First-principles data

crystal, symmetry, system, functional, E_onset (α = 10 μm⁻¹) [eV], reflectivity at 589 nm [%], n at 589 nm, optical extinction coefficient at a wavelength of 589 nm, n at 193 nm, optical extinction coefficient at a wavelength of 193 nm
SSb2Te2, P2/m, under uniaxial strain of -2% in the [010] direction, r²SCAN+D3(BJ), 0.934, 61.19, 5.067, 3.926, 1.050, 1.644
Pb5CdS3Te3, P3m1, -, HSE06, 1.653, 50.94, 5.546, 1.539, 1.188, 1.578